tetragonal Ba₂ScO₃F (space group I4mm, no. 107) by r²SCAN -> net moment 0.00 μB/atom
triclinic SbOF₃ (space group P1̄, no. 2) by r2SCAN+rVV10 -> net moment 0.00 μB/atom
NaZnN3Te (space group Aem2) by r²SCAN -> net moment 0.00 μB/atom
tetragonal Ru₂RhPt₄H (space group I4/mmm, no. 139) by r²SCAN -> net moment 0.00 μB/atom
KInAl2O4 (space group P213) by r²SCAN -> net moment 0.00 μB/atom
tetragonal Hf₂In₅ (space group P4/mbm, no. 127) by r²SCAN -> net moment 0.00 μB/atom
rhombohedral LiSn₂P₂ (space group R3̄m, no. 166) by r2SCAN+rVV10 -> net moment 0.00 μB/atom
hexagonal Ti₃Ir₂Ga₃ (space group P6̄2m, no. 189) by r²SCAN -> net moment 0.00 μB/atom
rhombohedral YThSbP (space group R3m, no. 160) by r²SCAN -> net moment 0.00 μB/atom
rhombohedral Na₂MgNi₃O₈ (space group R3̄m, no. 166) by r2SCAN+U -> net moment 0.00 μB/atom
tetragonal BeGa₂Se₄ (space group I4̄, no. 82) by r²SCAN -> net moment 0.00 μB/atom
rhombohedral NbS (space group R3̄m, no. 166) by r²SCAN -> net moment 0.00 μB/atom